O vacancy in the vicinity of the a-InGaZnO4/a-SiO2 interface (model no. 2), a-InGaZnO4 side of interface 1, d = 1.2 Å | HSE06 hybrid DFT (remark: one site in one model; one charge is only metastable; the glass itself may hold the carrier; the defect moves or rebonds away from this site; a lower state of another sort isn't counted; an unsure charge correction; a lower structure may be missing; this method missed its lab check) | transition level above valence band of amorphous InGaZnO4 (+2/0): 3.34 eV
carbon on the oxygen site with added fluorine near the interface of a-Al2O3 on a-InGaZnO4, a-InGaZnO4 side of interface 1, d = 2.8 Å | HSE06 hybrid DFT (remark: one site in one model; one charge is only metastable; includes a wider rearrangement of the stack; an unsure charge correction; this method missed its lab check) | transition level above valence band of amorphous InGaZnO4 (+5/+4): 3.95 eV